With GGA-PBEsol, we obtain for a (11-20) film of KBiS₂ (around 10 Å in thickness) an electron affinity of 3.21 eV.